Computed values

PBE0-D3(BJ)/SMD//B3LYP-D4 predicts that In(OH)₂(H₂O)–AsH₂ + H₃O⁺(aq) (In–As acid hydrolysis, InAs cluster model) (6 further explicit waters, etchant at 1 mol/L, hydrolysis) (remark: this method missed its lab check; the vibrations don't confirm a saddle; includes the metal's uptake of water; the metal may hold too few waters) has a ΔG_TS2 relative to the free reactants (In-As breaking, T = 25 °C) of 26.3 kJ mol⁻¹.
r2SCAN meta-GGA gives Ca migration by the vacancy mechanism in Ta in Im-3m (on Ta's site, paired with a vacancy of Ta) (remark: not checked against measurements) a barrier to long-range 3D migration of 0.99 eV and a highest saddle-point energy for solute jumps, relative to the most stable solute–vacancy pair of 0.13 eV.
harmonic transition-state theory on r²SCAN+rVV10//rev-vdW-DF2 gives SiH₃Cl(ads) → SiH₂Cl(ads) + H(ads) on Si-terminated CoSi₂(111), CH₂CHCH₂-precovered at 6.3 nm⁻² (1.12 nm² cell) (remark: the same calculation in rev-vdW-DF2 missed its lab check on clean surfaces' barriers; the barrier may be too high, as the path starts above the reactants' lowest state; the surface itself rearranges; the layer rearranges into a higher form than its reference, and a lower one may exist; the search may have missed a lower arrangement of the layer; a lower path may have been missed; DFT didn't follow the whole path) a log10 of the unblocked reaction probability per gas-surface encounter at 300 °C (no blocking by the layer) of -19.0.
HSE06 hybrid DFT predicts that a Si-on-Hf substitution complexed with interstitial O (Si_Hf–Oᵢ) in ferroelectric orthorhombic HfO₂ (charge -1, spin 1/2, about C1 symmetry, nucleus: Hf with 8 O at 2.12 to 2.44 Å, 2.26 Å from the atom with the most spin) (remark: this charge is never the stable one; the electron may be partly the host's own; the isotropic part lacks core polarization) has a principal component of A(¹⁷⁷Hf) with the smallest absolute value of -16.7 MHz, a principal component of A(¹⁷⁷Hf) with the second-largest magnitude of -17.2 MHz and a ¹⁷⁷Hf A-tensor eigenvalue of largest magnitude of -19.7 MHz.
r2SCAN meta-GGA gives an O vacancy near the interface of amorphous ZrO2 on amorphous Al2O3 (0.1 Å into the amorphous Al2O3 from interface 1) (remark: one site in one model; a metastable level in HSE06; the glass itself may hold the carrier; includes a wider rearrangement of the stack; a lower structure may be missing; the same calculation in HSE06 missed its lab check) a (+2/+1) charge transition level above the a-ZrO₂ VBM of 3.93 eV.
HSE06-D3(BJ)//r²SCAN+rVV10 with a ωB97M-V cluster correction gives the etch step (*Ge)(*GeH)2Ge• + CF4(g) → (*Ge)(*GeH)2GeF + CF3(g) (the dangling bond taking F from CF4) on H-terminated Ge(110) (one H per surface Ge atom) (1.36 nm² cell) (remark: not checked against measurements) an adsorption energy ΔE_ads of the unreacted species (more negative = more strongly bound) of -0.12 eV, an overall reaction energy (isolated reactants to isolated products) of 0.78 eV, a ΔE_rxn from isolated reactants to adsorbed products (before desorption) of 0.63 eV and a desorption energy E_des of the volatile product of 0.15 eV.
ωB97M-V//ωB97X-D3(BJ) gives the gas-phase dissociative electron attachment e⁻ + Mg(iPr)2 → Mg(iPr)⁻ + iPr (remark: not checked against measurements) a thermodynamic energy threshold E_thr at 0 K of 1.20 eV.
rev-vdW-DF2//r²SCAN+rVV10 predicts that the etch step (*O)2Si(OH)2 + H2O(g) → (*O)Si(OH)3 + *OH (H2O breaking the Si-O back bond, with a neighbouring group of the surface as the proton's relay; once the site has reacted with 1 H2O) on a-SiO₂ (1.4 free OH nm⁻²) (at the Si that starts bonded to O at 1.61, O at 1.62, O at 1.63 and O at 1.63 Å, whose 1.63 Å bond breaks, 1.45 nm² cell) (remark: r2SCAN+rVV10 missed its lab check on barriers; one patch of a glass that a learned potential made; one site of one small amorphous model; the surface is metastable, as it has a lower form) has an Ea (from the adsorbed state) of 2.39 eV, a transition state energy ETS referenced to the free reactants of 1.83 eV and a reverse activation energy of 2.00 eV.
ωB97X-D3(BJ) gives the transition state of the gas-phase addition Ta((CH3)3CN)(N(CH3)2)3 + BCl3 → Ta(BCl2NC(CH3)3)(N(CH3)2)3Cl (singlet path, step 1 of 2) a r(B–Cl) of the scissile bond of 1.76 Å, a MBO(B–Cl) for the bond broken during the reaction of 1.21, a r_Ta–Cl (bond formed during the reaction) of 3.28 Å, a Mayer bond index of the Ta-Cl bond that the reaction creates of 0.12, a r_B–N (bond formed during the reaction) of 2.74 Å and a Mayer bond index of the B-N bond that the reaction creates of 0.10.
r2SCAN meta-GGA predicts that an In atom (bonded to 6 O; 2.74 Å from the defect) at interstitial H (charge -1; as a hydroxyl; nearest metals In at 2.6 Å, In at 2.6 Å, Ga at 2.7 Å, In at 2.7 Å and Ga at 3.0 Å) in amorphous oxide with a metal composition of In:Ga:Zn = 3:2:1 (remark: not checked against measurements; a learned potential made the glass; it may ionize in a larger cell; metals trap two of the electrons, and in HSE06 such forms are almost never as stable as charge +1; without the cell's charged background, about 0.2 eV higher per unit of positive charge; with the core hole its sign may differ) has an initial-state ΔBE(In 1s) vs. the In mean in the defect-free film of 0.13 eV and an initial-state In 1s core-level binding energy shift relative to the same atom in the defect-free structure of 0.08 eV.
r²SCAN+rVV10 predicts that an orthorhombic (Pca2_1) Hf₀.₅Zr₀.₅O₂(001) ferroelectric capacitor with Mo(110) electrodes at zero bias (8 cation planes thick, ordered alloy, bcc Mo strained to fit the film, abrupt single-domain model, polarization counted from cubic fluorite, with V in place of all the outermost cations and 1/2 O added for each outermost cation at its top interface, polarized away from the top interface, planes counted from the interface that the polarization points away from) (remark: not checked against measurements) has an average Bader charge of the cations in cation plane 1 of 2.01 e, an average Bader charge of the cations in cation plane 2 of 2.66 e, an average Bader charge of the cations in cation plane 3 of 2.67 e, an average Bader charge of the cations in cation plane 4 of 2.67 e, an average Bader charge of the cations in cation plane 5 of 2.67 e and an average Bader charge of the cations in cation plane 6 of 2.67 e.
HSE06 hybrid DFT gives an Ir-on-Si substitution (IrSi) in 4H-SiC (4H polytype, charge 0, spin 1/2, on the hexagonal site of Si, about Cs symmetry, nucleus: C with 4 Si at 1.88 to 1.89 Å, 4.76 Å from the atom with the most spin, mean of 2 alike) a ¹³C Fermi contact term a of 18.4 MHz, a dipolar ¹³C hyperfine coupling constant T (A∥ = a_iso + 2T) of 1.60 MHz, a net spin within the atom's Voronoi cell of 0.018 electrons, a local s-channel spin population (PAW-sphere projection) of 0.003 electrons and a p-orbital spin population in the atom's PAW sphere of 0.009 electrons.